rhombohedral Er3HoLi4S8 (R-3m) by DFT (r2SCAN) -> mn* parallel to the (001) plane 0.45 mₑ, electron effective mass along [001] 0.58 mₑ
orthorhombic Ga5Zn3Ba2 (Ibam) by DFT (r2SCAN) -> unscreened free-electron (Drude) plasma energy 4.15 eV, minimum unscreened plasma energy over polarizations 3.77 eV, lowest volume plasmon energy Ep 11.38 eV, plasmonic FOM (−Re ε/Im ε) at 633 nm 0.10, solar absorptance of an opaque sample 38 %, daylight transmission at 10 nm thickness 24 %
Th2AlSi2 (Immm) by DFT (r2SCAN) -> 3p-projected electron count per Si site in the occupied bands 2.7, EF-referenced center of mass of the occupied Si 3p partial DOS -3.15 eV
NbRh3 (Pm-3m) by DFT (r2SCAN) -> spectral position of the reflectivity minimum 560 nm, reflectivity at the dip wavelength 62 %
orthorhombic SnIn3Ag4 (Pmm2) by DFT (r2SCAN) -> shortest Ag–Ag distance 2.83 Å, nearest-neighbour bond length d(Ag–In) 2.83 Å, nearest-neighbour bond length d(Ag–Sn) 2.85 Å
monoclinic ZnMg6Ca2 (C2/m) by DFT (r2SCAN) -> lightness in the CIE L*a*b* color space 90, CIELAB red-green coordinate a* 1, colour coordinate b* 2, C* (CIELAB color) 3
rhombohedral Ga2MnMgO6 (R3) by r2SCAN+U -> shear modulus G 104 GPa, E-modulus 268 GPa, Poisson ratio (ν) 0.28, mass density 5.42 g/cc, bulk modulus of elasticity 205 GPa, Ranganathan–Ostoja-Starzewski anisotropy index 0.13
tetragonal Rh3HfMg2 (P4/mmm) by DFT (r2SCAN) -> N(EF) with SOC 0.30 per eV per atom, spin-orbit-corrected cohesive energy E_coh 4.97 eV/atom
cubic FeYb2S4 (Fd-3m) by DFT (r2SCAN) -> lightness in the CIE L*a*b* color space 56, CIELAB red-green coordinate a* 1, colour coordinate b* 6, C* (CIELAB color) 6
tetragonal Ga2PtIrSr (P4/nmm) by DFT (r2SCAN) -> plasma frequency ωp 4.29 eV, √⟨v_F²⟩ 5.23 ×10⁵ m/s, product of electrical resistivity ρ and carrier mean free path λ 14.8 ×10⁻¹⁶ Ω m², lowest free-carrier plasma energy 3.45 eV, highest plasma frequency ωp in any direction 4.66 eV, ρλ product along the best axis 12.3 ×10⁻¹⁶ Ω m²
triclinic C7H6CuMo2N4O7 (P-1) by hybrid DFT (HSE06) -> computed smallest direct gap 3.20 eV
Rh4Zn3Sn (R-3m) by DFT (r2SCAN) -> average volume of rhodium atoms by Bader partitioning 16.6 Å3, average volume of zinc atoms by Bader partitioning 10.8 Å3, average volume of tin atoms by Bader partitioning 14.1 Å3